formula & space group & system & theory & remark & result \\
\hline
gas-phase dissociative electron attachment e⁻ + RuEt → Ru + C2H5⁻ & - & - & B2GP-PLYP-D3(BJ)//ωB97X-D3(BJ) & not checked against measurements; a species has a lower, rearranged form; an atom's spin-orbit lowering may be too small & thermodynamic threshold energy at 0 K 2.43 eV \\
NO* on ScSi(010) (Sc/Si termination, cell with c < a < b) & - & - & r2SCAN+rVV10//rev-vdW-DF2 & the same calculation in rev-vdW-DF2 missed its lab check on binding energies & ΔG$_{ads}$ (harmonic approximation, 200 °C, 10 Pa) -2.30 eV; ΔG$_{ads}$ (harmonic approximation, 300 °C, 10 Pa) -2.05 eV; ΔG$_{ads}$ (harmonic approximation, 400 °C, 10 Pa) -1.81 eV \\
CoSi$_{2}$ & - & A step (close-packed, with a square microfacet) on the (111) surface, fluorite structure, unreconstructed, terraces terminated by a complete Si-Co-Si trilayer, single-layer step, from vicinal (223) with terrace width 15.2 Å, third most stable edge termination in PBEsol at mid-range chemical potentials, lowest-coordinated atom 4-fold Co, Si deficit of 1 per period relative to bulk plus terraces & RPBE on rescaled PBEsol geometries & such dipoles came out smaller than the few measured ones & step-edge dipole p$_{step}$ per unit cell along the step (positive if the work function drops) 0.625 D \\
Ru(0001) (clean surface) & - & reaction C4H9S* + H2 → BuSH + H* at a full inhibitor layer of butanethiol (bound by BuSH → C4H9S* + ½ H2; 5.7 per nm²), 1.57 nm² supercell, gas pressure 10 Pa & transition-state theory on r2SCAN+rVV10 & this method missed its lab check on layers' densities and losses; a higher saddle may lie on the way; a lower path may exist; the loss may only thin the layer; the saddle may be that of another motion & log10 of the site-normalised net rate (s⁻¹) at 150 °C, parallel reactions not considered -9.9; log10 of the site-normalised net rate (s⁻¹) at 250 °C, parallel reactions not considered -6.2; log10 of the site-normalised net rate (s⁻¹) at 350 °C, parallel reactions not considered -3.9; log10 of the site-normalised net rate (s⁻¹) at 450 °C, parallel reactions not considered -2.3 \\
gas-phase DI channel e⁻ + ScH$_{3}$ → 2e⁻ + ScH$_{2}$⁺ + H & - & - & PBE0-D3(BJ)//ωB97X-D3(BJ) & not checked against measurements; a ground state's spin is unsure & thermodynamic threshold energy at 0 K 9.58 eV \\
GaN with 50% cation-site In doping in the layered-hexagonal (h-BN-type) phase, layers held planar & - & σ = 0, single SQS configuration, Ga$_{24}$In$_{24}$N$_{48}$ & r2SCAN meta-GGA & not checked against measurements & unit-cell parameter a 3.515 Å; c-axis lattice constant 4.883 Å \\
gaseous Cr(CO)4⁺ & - & sextet, cation of: tetracarbonylchromium & ωB97X-D3(BJ) & a ground state's spin is unsure & zero-point energy correction 0.776 eV \\
oxygen adatom on the (110) face of NiAl with both aluminum and nickel in the terminating layer & - & - & rev-vdW-DF2 & this method missed its lab check & ΔE$_{f}$ [H$_{2}$O(g)/H$_{2}$(g) reference] -0.79 eV \\
reaction Ru(acac)3* → Ru(CH3C(O)CC(CH3)O)(acac)2* + H* on Al-terminated RuAl(100) precovered with 1.2 acac per nm² & - & 1.61 nm² cell, acac: acetylacetonate & r2SCAN+rVV10//rev-vdW-DF2 & the same calculation in rev-vdW-DF2 missed its lab check on clean surfaces' barriers; the barrier may be too high, as the path starts above the reactants' lowest state; any barrier to entering the layer is left out & E$_{a}$,app (from the gas-phase reactant) -1.39 eV \\
the aqueous reaction H3PO4 + H12N4O2Si4 (SMILES O[Si]1(O)N[SiH2]N[SiH2]N[SiH2]N1) → Si(OH)2(OP(O)(OH)2)(NHSiH2NHSiH2NHSiH2NH2) & - & undissociated molecules at 1 mol/L in pure water, no explicit solvent & LC-ωPBE-D3(BJ)/SMD//B3LYP-D4 & checked against only a few measurements & reaction free energy at 25 °C -57.5 kJ mol⁻¹ \\
non-crystalline HfSiO$_{4}$ & - & one N2 molecule, site of lowest insertion energy in one supercell, nearest atom of the unperturbed glass 2.74 Å from its center, tightest contact N–O 2.69 Å & r2SCAN on r2SCAN+rVV10 geometries & not checked against measurements; a learned potential made the glass & solution energy (relative to the free gas, negative if bound) 0.25 eV \\
formation of rearranged ZrCl$_{2}$(NSi$_{2}$H$_{6}$)⁻ and neutral Cl by DEA to ZrCl$_{3}$(NSi$_{2}$H$_{6}$) in the gas phase & - & - & ωB97M-V//ωB97X-D3(BJ) & not checked against measurements & thermodynamic threshold energy at 0 K 3.62 eV \\
reaction Ni(Cp)* → Ni(cyclo[CCHCHCHCH])* + H* on Ni(111) & - & - & RPBE//rev-vdW-DF2 & the barrier may be too low, as DFT didn't follow the whole path & activation energy from the adsorbed reactant 1.38 eV \\
α-quartz SiO$_{2}$ & P3$_{2}$21, no. 154 & $\mathrm{Na_{i}}$-$\mathrm{C_{O}}$ complex, charge -1, C1 symmetry, atom: the defect's C, with 3 Si as neighbours & HSE06 at r2SCAN's lattice & - & largest wavenumber from the one-atom partial Hessian (rest of the lattice frozen) 1055 cm⁻¹ \\
amorphous oxide with a metal composition of In:Ga:Zn = 1:4:1 & - & Ga atom (neighbours O at 1.83, 1.88, 1.89 and 1.96 Å; nearest metal Ga at 2.94 Å; 1.82 Å from the defect) at an O vacancy (charge +1; the missing O was bonded to 1 In and 2 Ga; nearest metals Ga at 1.8 Å, Ga at 1.9 Å, In at 2.2 Å, Ga at 3.0 Å and Ga at 3.2 Å) & HSE06 on r2SCAN geometries & not checked against measurements; a learned potential made the glass; this method's Ga and In couplings were 30 to 70% too small in two measured radicals; the isotropic part lacks core polarization; this form is never the stable one in HSE06 & a$_{iso}$ for ⁶⁹Ga 316 MHz; ⁶⁹Ga principal hyperfine coupling (smallest in magnitude) 296 MHz; principal ⁶⁹Ga hyperfine coupling constant of intermediate magnitude 298 MHz; largest-magnitude principal value of the ⁶⁹Ga hyperfine tensor 354 MHz \\
low-density a-InGaZnO$_{4}$ model with ρ = 5.24 g·cm⁻³ & - & Ga atom (bonded to 4 O at 1.82 to 1.89 Å), pristine, quenched model 1 & HSE06 on r2SCAN geometries & such values missed their lab check; a learned potential made the glass & ⁷¹Ga QCC (C_Q) 16.9 MHz \\
AlAs & - & $\mathrm{v_{Al}}$-$\mathrm{Si_{Al}}$ complex, at the global minimum of its migration energy profile & r2SCAN meta-GGA & not checked against measurements & relaxation volume in charge state -2 with the Fermi level at the valence band maximum -14.7 Å^3; defect relaxation volume in charge state -2 at E$_{F}$ = E$_{CBM}$ -8.4 Å^3 \\
[AsO(OH)$_{2}$]⁻ = [AsO$_{2}$(OH)]²⁻ + H⁺ (aqueous) & - & - & ωB97M-V/SMD//B3LYP-D4 with 12 explicit outer waters & this method missed its lab check; the method's mean absolute error on like measurements is 1.6 log units & ionisation constant pKa at 25 °C 14.2; standard Gibbs energy of reaction (Δ$_{r}$G°) at 25 °C 80.9 kJ mol⁻¹ \\
rhombohedral (R3m) InGaZnO$_{4}$ in which 6.25% of the Zn is replaced by Lu ([Lu] = 7.7×10²⁰ cm⁻³) & - & non-SOC calculation, crystal with distinct Ga and Zn layers, ordered array of charge-neutral dopants, undoped lattice constants from r2SCAN & LAK on r2SCAN geometries & the same calculation in HSE06 missed its lab check & Fermi level position with respect to the valence band edge (E$_{F}$ − E$_{v}$) 3.015 eV; increase in the optical absorption threshold energy 1.046 eV; m*$_{e}$,opt 0.396 m0; unscreened plasma energy ħω_p 1.63 eV \\
wurtzite GaN with Mg on 8.33% of the cation sites and Nb on 4.17% of the cation sites & - & stress-free, one quasi-random Ga42Mg4Nb2N48 cell & r2SCAN+rVV10 & - & ECN of Ga 4.0; d$_{mean}$(Ga), bond length 1.946 Å; ECN of Mg 4.0; d$_{mean}$(Mg), bond length 2.043 Å; ECN of Nb 3.9; d$_{mean}$(Nb), bond length 1.945 Å \\
CH$_{3}$CHCH$_{3}$(ads) on NiSi$_{2}$(111) with Si termination & - & - & RPBE//rev-vdW-DF2 & the same calculation in rev-vdW-DF2 missed its lab check & ΔE$_{f}$ [CH$_{4}$(g)/H$_{2}$(g) reference] 1.93 eV \\
process RhH(CO)(g) + e⁻ → Rh(CO)(g) + H⁺(g) + 2e⁻ & - & - & B2GP-PLYP-D3(BJ)//ωB97X-D3(BJ) & not checked against measurements & thermodynamic threshold energy at 0 K 16.31 eV \\
MgO in the B1 (NaCl) phase & - & (001) film pseudomorphic on VN, I4/mmm phase, pseudocubic notation with a ≤ b & PBEsol on r2SCAN+rVV10 geometries & this method missed its lab check & optical dielectric constant along the a axis 3.09; b-axis optical permittivity 3.09; clamped-ion dielectric constant in the c direction 3.18 \\
HfZrO4 & Pc & Al on Hf's site, polar orthorhombic phase, Hf and Zr in alternate (001) planes, charge +1, spin 1, about C1 symmetry, nucleus: Zr with 7 O at 2.04 to 2.29 Å, 3.8 Å from the atom with the most spin & HSE06 hybrid DFT & a lower, rearranged state exists; the isotropic part is numerically unsure by about 3 MHz; the isotropic part lacks core polarization & ⁹¹Zr hyperfine interaction tensor eigenvalue closest to zero 3.99 MHz; zirconium-91 principal hyperfine coupling (intermediate in magnitude) 4.51 MHz; zirconium-91 principal hyperfine coupling (largest in magnitude) 4.67 MHz \\
gaseous PH2Br⁻ & - & doublet, anion of: bromophosphine & ωB97X-D3(BJ) & - & zero-point energy correction 0.426 eV \\
bare Cu(111) & - & ordered monolayer of the phosphonic acid C12H27O3P (R-PO(OH)2 → RPO3H* + ½ H2, R = dodecyl), 4.55 molecules per nm², 1 per cell & r2SCAN+rVV10 on rev-vdW-DF2 geometries & not checked against measurements & energy of reaction per attached molecule starting from the unfunctionalised substrate and the gas (negative if downhill) -2.55 eV; bare-surface work function Φ$_{0}$ 4.94 eV \\
the aqueous cleavage of the Sc-O bond of Sc(OH)F(H2O)-OSc(OH)2(H2O) (a cluster model of Sc2O3) by HF2⁻ & - & 3 further explicit waters, etchant at 1 mol/L, a path on which the metal first binds the new group & ωB97M-V/SMD//B3LYP-D4 & this method missed its lab check; includes the metal's uptake of water; the metal may hold too few waters; forms with a further bridge, which can be much lower, were left out & ΔG$_{RC}$ relative to isolated reactants (T = 25 °C) -53.0 kJ mol⁻¹; ΔG of TS1 for Sc-F bond formation at 25 °C with respect to the separate reactants -47.1 kJ mol⁻¹; ΔG for forming the first intermediate, with the bond unbroken and a new non-water ligand on the metal, from the separate reactants at 25 °C -118.2 kJ mol⁻¹; Gibbs free energy change ΔG on going from the separated reactants to the second TS (Sc–F bond formation) at 25 °C -81.8 kJ mol⁻¹; second-intermediate free energy referenced to the free reactants (bond not yet broken, entering group other than water bonded to the metal, 25 °C) -144.2 kJ mol⁻¹; TS3 free energy vs. free reactants (Sc-O bond rupture, 25 °C) -88.4 kJ mol⁻¹ \\
hexagonal La$_{2}$O$_{3}$ & P$\bar{3}$m1, no. 164 & $\mathrm{Ni_{La}}$ defect, minimum-energy configuration at every charge state & HSE06 hybrid DFT & not checked against measurements & (-1/-2) CTL above the VBM 3.58 eV; pressure dependence of the (-1/-2) level above E$_{V}$, d(E$_{T}$ − E$_{V}$)/dP 39 meV/GPa; ∂(E$_{CBM}$ − ε(-1/-2))/∂P -34 meV/GPa \\
scission of surface-bound CH$_{2}$C(O)CHCC into surface-bound CCCHCO and CH$_{2}$ on Co(0001) & - & - & harmonic transition-state theory on RPBE//rev-vdW-DF2 & - & log10 of the forward rate constant in s⁻¹ at 200 °C 6.0; log10 of the forward rate constant in s⁻¹ at 300 °C 7.3; log10 of the forward rate constant in s⁻¹ at 400 °C 8.2; log10 of the reverse reaction rate per site in s⁻¹ at unit coverages and 300 °C 9.7 \\
reaction Zr(CH3NCH2)(N(CH3)2)2(Cp)* → Zr(N(CH3)2)2(Cp)* + CH3NCH2* on Si-terminated ZrSi2(021) (axes c < a < b) & - & - & harmonic transition-state theory on optB88-vdW//rev-vdW-DF2 & the same calculation in rev-vdW-DF2 missed its lab check on barriers & log10 of the forward rate constant in s⁻¹ at 200 °C 1.5; log10 of the forward rate constant in s⁻¹ at 300 °C 3.5; log10 of the forward rate constant in s⁻¹ at 400 °C 5.0; log10 of the reverse reaction rate per site in s⁻¹ at unit coverages and 300 °C -2.2 \\
amorphous silicon oxycarbide with 9% C and no H (modelled as Si42C10O64) & - & one NO molecule, at one cell's lowest site, centred 3.04 Å from the nearest atom of the undisturbed glass, closest contact N to O 2.99 Å & r2SCAN+rVV10 & not checked against measurements; the glass is a bond-switching model; the search can miss sites where the gas takes an electron or reacts & solution energy (relative to the free gas, negative if bound) -0.38 eV; solution-energy zero-point correction ΔE$_{ZPE}$ 0.03 eV \\
non-polar orthorhombic (Pbcn) HfO2 with Ce on 6.25% of the cation sites & - & clamped to the polar phase's (111) plane at +2% biaxial strain, in its own lowest orientation, one quasi-random Hf30Ce2O64 cell & r2SCAN meta-GGA & not checked against measurements & pseudocubic short-axis length 5.040 Å; middle pseudocubic lattice parameter 5.230 Å; largest of the three pseudocubic cell lengths 5.561 Å \\